Computed values

DFT (r2SCAN) predicts that Au2Ni (space group I4/mmm, tetragonal) has a heat of formation of 0.08 eV/atom. r2SCAN+rVV10 predicts that PdC10N2H10Cl6 (space group P-1, triclinic) has a per-atom electron population of the occupied N(2p) states of 3.1, an occupied N 2p band center relative to the valence band maximum of -6.98 eV, a per-atom electron population of the occupied H(1s) states of 0.6, an occupied H 1s band center relative to the valence band maximum of -6.81 eV, a per-atom electron population of the occupied Pd(4d) states of 8.8 and an occupied Pd 4d band center relative to the valence band maximum of -1.36 eV. DFT (r2SCAN) predicts that NbTi3C (space group C2/m, monoclinic) has an elastic modulus c44 of 54.6 GPa, an elastic modulus c55 of 68.7 GPa, an elastic modulus c66 of 60.2 GPa, an elastic modulus c15 of -18.4 GPa, an elastic modulus c25 of -4.8 GPa and an elastic modulus c35 of 16.5 GPa. r2SCAN + SOC gives β-NbO5P (space group Pnma, orthorhombic) a hole-band spin splitting of 0.00 meV, a spin-splitting parameter α of the valence band of 0.00 eV Å, a spin splitting Δ_CB of 0.00 meV and a spin-splitting coefficient α_CB of 0.00 eV Å.